Calculated properties

[CCSD(T)//PBE0-D3(BJ)] gas-phase reaction [Cu(OAc)]2 → 2 Cu(OAc) (remark: not checked against measurements): dissociation enthalpy (T = 298 K) = 383.8 kJ mol⁻¹
[HSE06 ΔSCF on r2SCAN+rVV10 geometries] pristine (-111) facet of m-ZrO2, N atom (in C6H18N3Zr; bonded to 2 C and Zr, and to Zr of the surface; N-C 1.46 to 1.47 Å, N-Zr 2.24 Å, N-surface Zr 2.32 Å) of reacted Zr(NMe2)4 (split into C6H18N3Zr (on O and Zr) and C2H6N (on Zr)), coverage 0.75 per nm² (remark: its lab check passed, but had no case like this; other products may be lower): E_B(N 1s) (adsorbate-free surface E_vac = 0, calibrated to one experimental line) = 403.29 eV
[PBEsol on HSE06 geometries] beta-Si3N4 in P63/m, O on N's site, charge -2, spin 1/2, on the N site with 3 Si at a mean 1.74 Å, about C1 symmetry, nucleus: N with 3 Si at 1.71 to 1.82 Å, 4.45 Å from the atom with the most spin (remark: this charge is never the stable one): a_iso(¹⁴N) = 24.5 MHz, dipolar hyperfine coupling T of ¹⁴N (A∥ = A_iso + 2T) = 2.03 MHz, ¹⁴N nuclear quadrupole coupling constant = -1.90 MHz, N↑ − N↓ in the atom's Voronoi cell = 0.048 electrons
[harmonic transition-state theory on optB88-vdW//rev-vdW-DF2] CH2NC(CH3)NC(ads) → CHNC(CH3)NC(ads) + H(ads) on the Ir(111) surface (remark: the same calculation in rev-vdW-DF2 missed its lab check on barriers): lg(k_fwd/s⁻¹) at 200 °C = 8.3, lg(k_fwd/s⁻¹) at 300 °C = 9.1, lg(k_fwd/s⁻¹) at 400 °C = 9.8, log10 of the reverse rate constant in s⁻¹ at 300 °C, per site at unit coverages = 7.0
[r²SCAN] h-BN in P63/mmc, interstitial H, at the measured lattice, charge -1 (remark: such values missed their lab check): nitrogen 1s initial-state chemical shift in binding energy, referenced to the perfect lattice and averaged over the 3 atoms in the lower-valued of 2 distinct sets lying 2.2 Å from the centre of the defect = -1.87 eV, initial-state ΔE_B(N 1s) w.r.t. perfect crystal (one atom at r = 2.2 Å from defect center, higher-valued of 2 site types at this r) = -0.85 eV, initial-state N 1s BE shift vs. pristine bulk (one atom, 3.2 Å from defect center) = -0.60 eV
[RPBE//rev-vdW-DF2] Me-amd* + SiH3* formation from SiH3N(C(CH3)(NCH3))(CH3)* on (111)-oriented, Si-terminated NiSi2, Me-amd: N,N'-dimethylacetamidinate (remark: it probably has a faster way to split): transition-state energy relative to the gas-phase reactant = 0.75 eV
[HSE06 (relaxed in HSE06)] one added water molecule (whole or as two hydroxyls) in amorphous InGaZnO4, at a site beside a void where it rests at charge 0 as two hydroxyls, with O bonded to Zn at 2.03 Å, Zn at 2.20 Å, In at 2.29 Å, and O bonded to In at 2.18 Å, In at 2.19 Å (remark: a learned potential made the glass; not checked against measurements, and a related check on crystals missed; one site in one model): energy of two hydroxyls relative to the intact molecule = -0.37 eV
[transition-state theory on rev-vdW-DF2//r2SCAN+rVV10 (no better than guessing on published processes)] clean (0001) surface of ruthenium in comparison with amorphous HfO2 bearing 6.7 OH per square nanometer, initial uptake of tricarbonyl(trimethylenemethane)ruthenium after the inhibitor 3-hexyne (100 Pa; a layer with a one-molecule gap in each cell wherever it stays), precursor at 10 Pa (remark: this method missed its lab check on sticking probabilities; first steps on ideal surfaces, not a film's selectivity; one patch of a glass that a learned potential made; the limits are for a further step that takes 1 s or no time; this approach missed its lab check on selectivity; uptake on Ru(0001) is rough): lower bound on log10 of the ratio of uptake rates, Ru(0001) to HfO2, at 150 °C = -2.8, lower bound on log10 of the ratio of uptake rates, Ru(0001) to HfO2, at 250 °C = -2.2, lower bound on log10 of the ratio of uptake rates, Ru(0001) to HfO2, at 350 °C = -1.8, log10(uptake rate on Ru(0001) / uptake rate on HfO2) at 150 °C, upper limit = -0.4, log10(uptake rate on Ru(0001) / uptake rate on HfO2) at 250 °C, upper limit = 0.2, log10(uptake rate on Ru(0001) / uptake rate on HfO2) at 350 °C, upper limit = 0.0
[ωB97X-D3(BJ)] gaseous AsHF⁺, singlet, cation of: fluorohydridoarsenic: harmonic wavenumber of normal mode 1 of 3 in order of increasing frequency = 826 cm⁻¹, harmonic wavenumber of normal mode 2 of 3 in order of increasing frequency = 890 cm⁻¹, harmonic wavenumber of normal mode 3 of 3 in order of increasing frequency = 2238 cm⁻¹
[r2SCAN+rVV10] polar orthorhombic (Pca2_1) ZrO2, Ge on 6.25% of cation sites, uncompensated O vacancies on 1.56% of O sites, stress-free, one quasi-random Zr30Ge2O63 cell, uniform polarization reversal with oxygen crossing the cation planes, through Pbcm (remark: not checked against measurements): energy barrier to polarisation reversal, ΔE_b = 131.0 meV per formula unit, energy of the switched state referenced to the as-built state, dopants staying on the same sites = 4.5 meV per formula unit, c-axis spontaneous polarization, half the polarization change on switching = 72.4 μC/cm²
[PBEsol (partly with r2SCAN force constants) + T-matrix and Boltzmann transport] InP, Zr atom occupying an In lattice site (ZrIn), charge +1, no free-carrier scattering, 1e20 defects/cm³ (remark: the same calculation in r2SCAN missed its lab check on dopants that give free carriers): average phonon-defect scattering rate at 0.5 THz due to the mass difference only = 0.0025 ns⁻¹, average phonon-defect scattering rate at 1 THz due to the mass difference only = 0.059 ns⁻¹, average phonon-defect scattering rate at 1.5 THz due to the mass difference only = 0.72 ns⁻¹, average phonon-defect scattering rate at 2 THz due to the mass difference only = 5.2 ns⁻¹, average phonon-defect scattering rate at 3 THz due to the mass difference only = 1.5 ns⁻¹
[r2SCAN-D4//ωB97X-D3(BJ)] gas-phase dissociative electron attachment e⁻ + BF3(PMe3) → BF2(PMe3) + F⁻ (remark: not checked against measurements): thermodynamic threshold energy at 0 K = 3.45 eV
[ωB97M-V//ωB97X-D3(BJ)] the gas-phase dissociation SeH(NHMe)⁻ (in loosely held pieces) → SeH + NHMe⁻ (remark: not checked against measurements): dissociation energy (T = 0 K) = 2.13 eV
[transition-state theory on r2SCAN+rVV10] bare Ru(0001), reaction Ru(tmm)(CO)3 → Ru(tmm)(CO)2* + CO* (Ru(tmm)(CO)3 = tricarbonyl(trimethylenemethane)ruthenium) at a full inhibitor layer of HCOOH (bound by HCOOH → CHO2* + ½ H2; 7.6 per nm²), 1.57 nm² cell, gas at 10 Pa (remark: not checked against measurements; the inhibitors move aside, over an unknown barrier; with estimated vibrations): Arrhenius activation energy for reaction from the adsorbed state (250 °C) = 2.22 eV, log10 of the attempt frequency for reaction from the adsorbed state in s⁻¹ at 250 °C = 12.5, log k (base 10, k in s⁻¹) for the surface reaction from the adsorbed state at 250 °C = -9.0, log k_b (base 10, backward reaction, s⁻¹) at 250 °C = -4.2, log10 of the probability of reaction per gas-surface collision at 250 °C = -21.7
[RPBE] one adsorbed copper atom at a step with a triangular microfacet (B type) on the (111) surface of rhodium: energy at the lower step edge relative to the terrace = -0.533 eV
[r2SCAN+rVV10 with HSE06 band edges] wurtzite CdSe, P atom occupying a Cd lattice site (PCd), in the growth that favours it most, with chemical potentials relative to the elements of 0 eV for P and -1.15 eV for Cd (remark: not checked against measurements): E_f(q = +2, E_F = E_VBM) = 0.65 eV, E_f(q = +1, E_F = E_VBM) = 0.89 eV, E_f(q = 0, E_F = E_VBM) = 2.38 eV, E_f(q = -1, E_F = E_VBM) = 4.27 eV, defect formation energy at mid-gap = 1.68 eV